Computed values

formula & system & method & remark & result \\
\hline
Si(CH$_{3}$)$_{3}$–OSiH$_{3}$ + HF$_{2}$⁻(aq) (Si–O cleavage, low-k SiCOH cluster model) & 3 additional explicit H₂O, etchant at 1 mol L⁻¹, associative reaction path & PBE0-D3(BJ)/SMD//B3LYP-D4 & this method missed its lab check; in ωB97M-V/SMD it lies below a neighboring minimum, so is no barrier from that side & free energy of the second transition state (Si–O bond breaking and hydrogen transfer) with respect to the isolated reactants at 25 °C 84.7 kJ mol⁻¹ \\
the aqueous cleavage of the Si-O bond of Si(OSiH3)2(OH)-OSiH3 (a cluster model of SiO2) by water (helped by ethylenediamine) & 3 further explicit waters, etchant at 1 mol/L, associative path & LC-ωPBE-D3(BJ)/SMD//B3LYP-D4 & this method missed its lab check; in ωB97M-V/SMD it lies below a neighboring minimum, so is no barrier from that side & G(TS2) − G(separated reactants) for H transfer at 25 °C 33.3 kJ mol⁻¹ \\
cleavage of the Y–O bond by H$_{2}$O$_{2}$ (O–O bond retained) in water for the YCl$_{2}$(H$_{2}$O)-OY(OH)$_{2}$(H$_{2}$O) cluster model of Y$_{2}$O$_{3}$ & explicit solvation by 3 further H2O, 1 mol dm⁻³ etchant, mechanism in which the metal first coordinates the new ligand & PBE0-D3(BJ)/SMD//B3LYP-D4 & this method missed its lab check; in ωB97M-V/SMD it lies below a neighboring minimum, so is no barrier from that side; includes the metal's uptake of water; the metal may hold too few waters; forms with a further bridge, which can be much lower, were left out & G(TS2) − G(separated reactants) for H transfer at 25 °C -73.5 kJ mol⁻¹ \\
Si–N bond cleavage by aqueous OH⁻ in the silicon nitride cluster model Si(NH$_{2}$)$_{2}$F-NHSiH$_{3}$ & 1 further explicit water, etchant at 1 mol/L, associative path & LC-ωPBE-D3(BJ)/SMD//B3LYP-D4 & this method missed its lab check; in ωB97M-V/SMD it lies below a neighboring minimum, so is no barrier from that side; with so few waters the separated reactants lie too high, so the etchant seems too reactive & G(TS2) − G(separated reactants) for H transfer at 25 °C 17.0 kJ mol⁻¹; G(TS3, Si-N breaking + H transfer) − G(separated reactants) at 25 °C 20.2 kJ mol⁻¹ \\